First-principles data

[ωB97M-V/SMD//B3LYP-D4] reaction HF + In(OH)2(OIn(OH)2(H2O))(H2O) → InF(OH)2(H2O) + In(OH)3(H2O) in water, pure water as a continuum only, non-dissociated solutes at 1 mol/L (remark: checked against only a few measurements; the continuum hydrates HF too weakly): Gibbs free energy of reaction at 25 °C = -11.5 kJ/mol, reaction electronic energy = 18.0 kJ/mol
[ωB97M-V/SMD//B3LYP-D4] reaction of H3PO4 with GaCl2(NH2)(H2O) in aqueous solution to form NH3 and P(O)(OH)2(OGaCl2(H2O)), pure water as a continuum only, non-dissociated solutes at 1 mol/L (remark: checked against only a few measurements): Gibbs free energy of reaction at 25 °C = 19.7 kJ/mol, reaction electronic energy = 10.3 kJ/mol
[LC-ωPBE-D3(BJ)/SMD//B3LYP-D4] the aqueous reaction H2O + GeH(GeH3)3 → H2 + Ge(OH)(GeH3)3, undissociated molecules at 1 mol/L in pure water, no explicit solvent (remark: checked against only a few measurements): Gibbs free energy of reaction at 25 °C = 13.9 kJ/mol
[PBE0-D3(BJ)/SMD//B3LYP-D4] the aqueous reaction H2O2 + Ge(OH)(SiH3)3 → H2O + Ge(OH)(SiH3)2(OSiH3), undissociated molecules at 1 mol/L in pure water, no explicit solvent (remark: checked against only a few measurements): Gibbs free energy of reaction at 25 °C = -417.7 kJ/mol
[ωB97M-V/C-PCM//B3LYP-D4] aqueous reaction HOOCCOOH + Hf(OH)3(OHf(OH)3) → Hf(OH)3(OC(O)(C(O)(OH))) + Hf(OH)4, pure water as a continuum only, non-dissociated solutes at 1 mol/L (remark: checked against only a few measurements): Gibbs free energy of reaction at 25 °C = 10.7 kJ/mol
[LC-ωPBE-D3(BJ)/SMD//B3LYP-D4] solution-phase reaction HF + SiH2(OH)(PH2) → SiH2F(OH) + PH3 (solvent: water), pure water as a continuum only, non-dissociated solutes at 1 mol/L (remark: checked against only a few measurements; the continuum hydrates HF too weakly): Gibbs free energy of reaction at 25 °C = -111.8 kJ/mol
[ωB97M-V/C-PCM//B3LYP-D4] solution-phase reaction Cl2 + In(OH)2(AsH2)(H2O) → AsH2Cl + InCl(OH)2(H2O) (solvent: water), pure water as a continuum only, non-dissociated solutes at 1 mol/L (remark: checked against only a few measurements): Gibbs free energy of reaction at 25 °C = -249.9 kJ/mol
[r²SCAN-D4/SMD//B3LYP-D4] reaction HF + Si(OH)3(CH(SiH3)2) → SiF(OH)3 + SiH3(CH2SiH3) in aqueous solution, pure water as a continuum only, non-dissociated solutes at 1 mol/L (remark: checked against only a few measurements; the continuum hydrates HF too weakly): Gibbs free energy of reaction at 25 °C = -133.1 kJ/mol